DFT results

## Sr2CuFeO3Se in P4/nmm
MACE-MPA-0 (machine-learned potential) results
volume: 16 Å³ per atom

## Ga3Al3N4Sb2 in P3m1
r2SCAN-L results
volume: 16 Å³ per atom

## Ru2Ir9Co in P4/mmm
r2SCAN results
volume: 14 Å³ per atom

## Nb3CrAl2B2 in P3m1
TPSS results
volume: 14 Å³ per atom